Simulation summary

Task: estimate the DFT (r2SCAN) result for a neutral Zr-site vacancy (V_Zr) in Heusler Cu₂ZrAl (Fm3̄m, no. 225) (zirconium-rich environment).
Answer: formation energy before relaxation 2.51 eV and change in total magnetic moment 0.0 μ_B

Q: What does r²SCAN+rVV10 with HSE06 band edges give for a Se-site vacancy (V_Se) in 2H-MoSe₂ (P6₃/mmc, no. 194) (remark: The perfect crystal gains by a distortion that a defect or a carrier set off in another calculation, so it is probably unstable at 0 K, and these numbers are for the undistorted form)?
A: The E_ZPL (hole capture, initial charge -1) is 0.99 eV, the relaxation energy for hole capture in charge state -1 is 0.08 eV, the vertical emission energy for radiative hole capture by the -1 state is 0.91 eV and the PL FWHM (300 K, hole capture, initial charge -1) is 0.15 eV.

Q: What does DFT (r2SCAN) give for the (110) facet of orthorhombic B1 Cu1 S1 Se1 (I2₁2₁2₁, no. 24) (Se-terminated, with CuB beneath and, on the other side, S-terminated, with CuB beneath)?
A: The mean surface energy γ is 0.31 J/m2, the lowest empty surface level below the bottom of the conduction band is 0.51 eV and the directionally averaged mean tensile surface stress f is 1.5 N/m.

Task: estimate the r²SCAN with HSE06 band edges result for a Cd-site vacancy (V_Cd) in zincblende CdS (F4̄3m, no. 216) (remark: further charges may be stable).
Answer: transition level (4+/2+) above Ev 0.13 eV, transition level (4+/2+) below Ec 1.98 eV, double acceptor level (-/2-) above Ev 1.16 eV and double acceptor level (-/2-) below Ec 0.94 eV

Q: What does DFT (r2SCAN) give for the (001) facet of monoclinic Bi1 F1 Mo1 O4 (C2/m, no. 12) (Bi-terminated, with O₂F beneath)?
A: The surface energy σ is 0.33 J/m2.

Q: What does r²SCAN+rVV10 with HSE06 band edges give for a Zn dopant on a Ga site (Zn_Ga) in cubic GaSb (Δμ at the growth limit of lowest defect ΔHf)?
A: The formation energy ΔEf with the Fermi level at the center of the bandgap is -0.20 eV.

Task: estimate the r²SCAN with HSE06 band edges result for O vacancy in LiTlNd2Mo4O16 (C2/c) (site 8f at 0.23 0.16 0.87).
Answer: E_ZPL (hole capture, initial charge +1) 1.91 eV, relaxation energy for hole capture in charge state +1 0.98 eV, mean phonon energy Eph for capture of a hole by the +1 charge state 71 meV, classical barrier for nonradiative hole capture in charge state +1 0.22 eV, vertical emission energy for radiative hole capture by the +1 state 0.93 eV and PL FWHM (300 K, hole capture, initial charge +1) 0.66 eV

Task: estimate the r²SCAN+rVV10 with HSE06 band edges result for a Mg dopant on an In site (Mg_In) in tetragonal Ag1 In5 Se8 (P4̄2m, no. 111) (Wyckoff site 1b, x = 0.5, y = 0.5, z = 0.5, growth conditions minimizing the defect formation energy).
Answer: formation energy at the VBM for charge state 0 0.70 eV and formation energy at the VBM for charge state -1 0.88 eV

Task: estimate the hybrid DFT (HSE06) result for the (100) surface of Ba2ReO5 (Pnma) (ending in BaO2 (out of BaReO2) over O, Re (out of BaReO2) and BaO, from the bulk band edges).
Answer: ionisation energy 3.38 eV

Task: estimate the r²SCAN with HSE06 band edges result for a Br dopant on a Se site (Br_Se) in orthorhombic Ag1 Se2 Y1 (P2₁2₁2₁, no. 19) (crystallographic site 4a located at 0.23, 0.59, 0.73).
Answer: donor level (+/0) above Ev 2.00 eV and donor level (+/0) below Ec 0.05 eV

Q: What does r²SCAN+rVV10 with HSE06 band edges give for Sn on As's site in monoclinic As2Se3 (P21/c) (site 4e at 0.37 0.2 0.76)?
A: The 0–0 transition energy for electron capture starting from charge state 0 is 1.22 eV, the lattice relaxation energy for electron capture by the 0 charge state is 0.39 eV, the average phonon energy ⟨ħω⟩ for electron trapping at a defect of charge 0 is 17 meV, the lower bound to the Huang-Rhys S factor for electron capture at a centre in charge state 0 is 23.4, the classical electron capture barrier for charge state 0 is 0.45 eV and the free-to-bound emission peak (radiative electron capture, initial q = 0) is 0.83 eV.

Q: What does r²SCAN+U give for the (0001) surface of MnGe(BO3)2 (R-3) (ending in half a plane of Mn over BO3)?
A: The Δz of surface Mn (positive away from the slab center) is -0.59 angstrom.

Q: What does r²SCAN with HSE06 band edges give for Ga vacancy in MgGa2SiAs4 (I-42m) (remark: further charges may be stable)?
A: The PL FWHM (300 K, hole capture, initial charge 0) is 0.37 eV.

Task: estimate the r²SCAN with HSE06 band edges result for a C dopant on a N site (C_N) in monoclinic Al2 Ga1 N3 (Cc, no. 9) (Wyck. 4a, frac. coords. 0.37 0.41 0.12, most defect-favoring growth limit).
Answer: formation energy ΔEf with the Fermi level at the center of the bandgap 2.63 eV

Task: estimate the r²SCAN with HSE06 band edges result for a C dopant on an O site (C_O) in orthorhombic Be1 K1 O4 P1 (Pna2₁, no. 33) (crystallographic site 4a located at 0.01, 0.59, 0.01).
Answer: E_ZPL (hole capture, initial charge 0) 3.99 eV, relaxation energy for hole capture in charge state 0 1.32 eV, mean phonon energy Eph for capture of a hole by the 0 charge state 100 meV, lower-bound estimate of the Huang–Rhys parameter S for hole trapping in charge state 0 13.2, classical barrier for nonradiative hole capture in charge state 0 1.34 eV and vertical emission energy for radiative hole capture by the 0 state 2.66 eV

Task: estimate the r²SCAN with HSE06 band edges result for a F dopant on an O site (F_O) in monoclinic Ge1 O6 Se2 (P2₁/c, no. 14) (Wyckoff 4e, fractional coordinates (0.29, 0.71, 0.59), defect formation energy minimized over allowed chemical potentials).
Answer: formation energy at the VBM for charge state +1 -1.76 eV, formation energy at the VBM for charge state 0 0.93 eV and formation energy at the VBM for charge state -1 5.12 eV

Task: estimate the hybrid DFT (HSE06) result for the (001) surface of Bi2NiMnO6 (P21/c) (ending in BiO over O, from the bulk band edges).
Answer: E_vac − E_CBM 3.53 eV

Q: What does r²SCAN with HSE06 band edges give for antisite O on the N sublattice (O_N) in trigonal Ba3 N8 O6 P6 (P3̄, no. 147) (6g position (0.02, 0.33, 0.4), host decomposition products as atomic reservoirs)?
A: The formation energy at the VBM for charge state +1 is -1.46 eV, the formation energy at the VBM for charge state 0 is 2.48 eV and the formation energy at the VBM for charge state -1 is 5.36 eV.

Q: What does DFT (r2SCAN) give for the (100) facet of tetragonal Al10 Ca1 Cr2 (P4/nmm, no. 129) (Ca₂Cr₂Al₂-terminated, with 4 Al beneath and, on the other side, terminated by 4 Al, with 4 Al and CrAl beneath)?
A: The mean surface energy γ is 1.24 J/m2 and the directionally averaged mean tensile surface stress f is 0.5 N/m.

Q: What does r²SCAN+rVV10 with HSE06 band edges give for antisite Se on the S sublattice (Se_S) in 1T-SnSeS (Δμ at the growth limit of lowest defect ΔHf)?
A: The formation energy at the VBM for charge state +2 is 0.24 eV, the formation energy at the VBM for charge state +1 is -0.08 eV and the formation energy at the VBM for charge state 0 is 0.01 eV.

Task: estimate the DFT (r2SCAN) result for the (110) surface of MgO (Fm-3m) (ending in MgO over MgO, from the bulk band edges).
Answer: E_vac − E_CBM 0.11 eV
In experiments on MgO (Fm-3m), the electron affinity is 1 eV.

Task: estimate the hybrid DFT (HSE06) result for orthorhombic I3 La1 (Cmcm, no. 63).
Answer: calculated Eg (monolayer) 3.05 eV

Q: What does r²SCAN+rVV10 give for the (110) surface of K2PdP2 (Cmcm) (ending in K over P)?
A: The lowest empty surface level below the bottom of the conduction band is 0.18 eV and the azimuthally averaged tensile surface stress is 0.2 N/m.

Task: estimate the DFT (r2SCAN) result for the (130) facet of orthorhombic B3 Ni1 W3 (Cmcm, no. 63) (terminated by 2 B, with W₂B beneath).
Answer: azimuthally averaged tensile surface stress 5.3 N/m